First-principles data

[WC] half-Heusler HoPdBi (remark: doubtful: the run may have ended in a false, metastable or unconverged electronic or spin state): net magnetic moment = 1.33 μB per atom
[DFT (r2SCAN)] LaVN2 in P3121, (10-10) surface, 6.4 Å thick: net magnetic moment = 0.37 μB per atom
[DFT (PBEsol)] Ru2CoCu in P-6m2, (11-20) surface, 6.5 Å thick: net magnetic moment = 0.43 μB per atom
[PBEsol+SOC] Mg3HfTiMnN6 in C2: net magnetic moment = 0.25 μB per atom
[HSE12s] FePd2Au in P4/mmm, (110) surface, 3.9 Å film: net magnetic moment = 1.00 μB per atom
[DFT (PBEsol)] VCr3Ru4 in Im-3m: net magnetic moment = 0.77 μB per atom
[hybrid DFT (HSE06)] lacunar spinel V4GaSe8 in F-43m, (001) surface, 15.1 Å thick: net magnetic moment = 0.54 μB per atom
[DFT (r2SCAN)] BaCrS3 in P63/mmc, (10-10) surface, 22.8 Å thick: net magnetic moment = 0.40 μB per atom
[DFT (PBEsol)] VSi2O6 in C2/c, (001) surface, 7.5 Å thick: net magnetic moment = 0.11 μB per atom
[DFT-LDA] FeNi2 in I4/mmm, (110) surface, 8.7 Å thick: net magnetic moment = 1.29 μB per atom
[WC] BaSrCaRuO6 in F-43m (remark: not the ground state): net magnetic moment = 0.19 μB per atom
[WC] CoNi in P-6m2: net magnetic moment = 1.21 μB per atom [experiment: Co0.5Ni0.5 (alloy, Fm-3m): saturation moment per atom = 1.14 μB]